Calculated properties

surface reaction CH2N* → CH2* + N* on the Si-terminated MnP-type RhSi(011) surface (axes b < a < c); optB88-vdW//rev-vdW-DF2 (remark: the same calculation in rev-vdW-DF2 missed its lab check); activation barrier from the adsorbed reactant 2.02 eV
loss of one H atom from adsorbed CH3CH to the surface, forming CH2CH* and H*, on Si-terminated WSi2(112) in the tetragonal phase; rev-vdW-DF2 (remark: this method missed its lab check; the surface itself rearranges); activation barrier from the adsorbed reactant 1.13 eV
splitting of Al(CH2CHCH2)(C2H5)* into Al(CH2CHCH2)* + C2H5* on the mixed aluminum/nickel-terminated NiAl(110) surface; optB88-vdW//rev-vdW-DF2 (remark: the same calculation in rev-vdW-DF2 missed its lab check); activation barrier from the adsorbed reactant 0.81 eV
the reaction HCl* → Cl* + H* on Cu(111); r2SCAN+rVV10//rev-vdW-DF2 (remark: the same calculation in rev-vdW-DF2 missed its lab check); activation barrier from the adsorbed reactant 0.10 eV; energy of the transition state relative to the gas-phase reactant -0.15 eV
the reaction SiCH2CHCH2* → CH2CHCH2* + Si* on Ni/Si-terminated NiSi(111); rev-vdW-DF2 (remark: this method missed its lab check; a pose that displaces a surface atom is lower); activation barrier from the adsorbed reactant 0.23 eV
decomposition of *CCCC to *CCC and *C over γ-TiAl(110) with Al termination; RPBE//rev-vdW-DF2 (remark: the surface itself rearranges); activation barrier from the adsorbed reactant 1.01 eV
CH4* → CH3* + H* on Mo(110) at a CH3 precoverage of 5.3 nm⁻², 1.12 nm² cell; optB88-vdW//rev-vdW-DF2 (remark: the same calculation in rev-vdW-DF2 missed its lab check on clean surfaces' barriers; the barrier may be too high, as the path starts above the reactants' lowest state); activation barrier from the adsorbed reactant 1.04 eV; reverse activation barrier from the separately adsorbed products 0.99 eV; energy of the transition state relative to the gas-phase reactant 0.87 eV; energy of the transition state less that on the clean surface, both relative to the gas 0.22 eV
*CH3CH2CH3 → *CH3CH2CH2 + *H on the Al/Sc-terminated Al3Sc(111) facet; RPBE//rev-vdW-DF2 (remark: the reactant is unbound in this method, so this means little); activation barrier from the adsorbed reactant 1.64 eV
decomposition of surface-bound Ir(CH2CHCH) to Ir* and CH2CHCH* on Al/Ir-terminated IrAl (110); RPBE//rev-vdW-DF2; activation barrier from the adsorbed reactant 1.46 eV
splitting of SiHOC(CH3)(CHC(CH3)(O))* on Ru(0001) into co-product adsorbates acetylacetonate (acac*) and SiH*, acac: acetylacetonate; optB88-vdW//rev-vdW-DF2 (remark: the same calculation in rev-vdW-DF2 missed its lab check); activation barrier from the adsorbed reactant 0.42 eV
reaction Ni(NO)* → Ni* + NO* on Ni-terminated δ-Ni2Si(100) (axes b < a < c); r2SCAN+rVV10//rev-vdW-DF2 (remark: the same calculation in rev-vdW-DF2 missed its lab check; an earlier saddle may be higher); activation barrier from the adsorbed reactant 0.40 eV
elementary step NH2NH* + * → NH2* + NH* on Rh(211); rev-vdW-DF2 (remark: this method missed its lab check); activation barrier from the adsorbed reactant 0.62 eV
PO* + * → O* + P* on Al-terminated Al3Ti(110), with * a surface site; rev-vdW-DF2 (remark: this method missed its lab check; the saddle is mainly another motion than the bond's breaking); activation barrier from the adsorbed reactant 0.14 eV
the reaction CH2C* → CH2* + C* on Ru/Si-terminated CsCl-type RuSi(110); optB88-vdW//rev-vdW-DF2 (remark: the same calculation in rev-vdW-DF2 missed its lab check); activation barrier from the adsorbed reactant 2.21 eV
reaction tmm* → CH2C(CH)CH2* + H* on N-terminated ε-TaN(10-11), tmm: trimethylenemethane; optB88-vdW//rev-vdW-DF2 (remark: the same calculation in rev-vdW-DF2 missed its lab check); activation barrier from the adsorbed reactant 0.97 eV
reaction Ti(CH3CH(CH3)O)2(NH3)* → Ti(CH3CH(CH3)O)2* + NH3* on N/Ti-terminated TiN(100); rev-vdW-DF2 (remark: this method missed its lab check); activation barrier from the adsorbed reactant 0.48 eV